formula & symmetry & case & expt. & method & remark & result \\
\hline
VO$_{2}$ & I4$_{1}$/a, no. 88 & at the lattice parameters of NbO$_{2}$ & - & DFT-PBE & doubtful & largest spin moment on one atom 0.808 μB \\
NiPdPtFe & Pmmm, no. 47 & - & - & DFT-PBE & - & density of states within about 0.2 eV of the Fermi level 0.879 states/eV per atom; mean Fermi velocity 3.079 10⁵ m/s; spin polarisation near the Fermi level -56.81 %; largest spin moment on one atom 3.190 μB \\
MgO & F-43m & on the lattice of ZnO & unstrained MgO (Fm-3m): band gap = 7.8 eV (direct) & DFT-HSE06 & - & calculated band gap 5.29 eV \\
RuCoNi2 & R-3m & on the lattice of FeCoNi2 & - & DFT-PBEsol & - & density of states within about 0.2 eV of the Fermi level 1.261 states/eV per atom; mean Fermi velocity 3.024 10⁵ m/s; spin polarisation near the Fermi level -32.50 %; largest spin moment on one atom 1.587 μB; Drude plasma energy (mean over directions) 6.673 eV; Drude plasma energy (in the basal plane) 7.378 eV \\
ScGe2SbTe5 & P3m1 & +2.4% biaxial strain in the (0001) plane & - & DFT-HSE06 & - & calculated band gap 0.58 eV \\
rutile-type IrO$_{2}$ & - & -1% biaxial strain parallel to (110) & - & PET-MAD-S 1.6 (machine-learned potential) & - & energy relative to the unstrained cell 4.869 meV/atom; mean in-plane stress, positive in tension -7.607 GPa \\
Co$_{2}$PdSi$_{6}$ & P-3m1, no. 164 & -4.5% biaxial strain parallel to (10-10) & - & DFT-PBEsol & - & calculated band gap 0.00 eV \\
AlGaO$_{3}$ & R3c, no. 161 & -1.6% biaxial strain parallel to (0001) & - & GLLB-SC & - & electron effective mass 0.38 m_e \\
Al$_{2}$PSb & R3m, no. 160 & pressure: 0.5 GPa & - & DFT-PBE & without LO-TO splitting & highest zone-center phonon 409 cm-1 \\
NaAsF4 & R-3m & - & - & DFT-r2SCAN & - & density 3.870 g/cm³; mean distance to the nearest neighbour 2.149 Å; lattice constant a 3.830 Å; lattice constant c 17.62 Å; mean distance from the As site to its 8 nearest neighbours 2.196 Å \\
ReY$_{3}$B$_{7}$ & Cmcm, no. 63 & -0.8% biaxial strain parallel to (001) & - & DFT-PBEsol & doubtful & density of states within about 0.4 eV of the Fermi level 0.279 states/eV per atom \\
PbMgS$_{2}$ & R3m, no. 160 & - & - & DFT-PBE & - & volume 28.8 Å³/atom \\
AgCo & P6$_{3}$/mmc, no. 194 & ferromagnetic order & - & SCAN & - & calculated band gap 0.00 eV \\
cubic NbSrO$_{3}$ & - & +0.5% biaxial strain parallel to (001) & - & PET-MAD-S 1.6 (machine-learned potential) & - & energy relative to the unstrained cell 0.815 meV/atom; mean in-plane stress, positive in tension 1.962 GPa \\
K$_{2}$ClBr & R-3m, no. 166 & - & - & DFT-r2SCAN & - & lattice constant a 4.557 Å; lattice constant c 22.36 Å; density 2.398 g/cm³; mean distance to the nearest neighbour 3.199 Å; shortest distance from K to its first shell of neighbours 3.173 Å; longest distance from K to its first shell of neighbours 3.276 Å \\
ScYN$_{2}$ & R-3m, no. 166 & - & - & DFT-PBEsol & - & energy relative to the P4/mmm order -35.85 meV/atom \\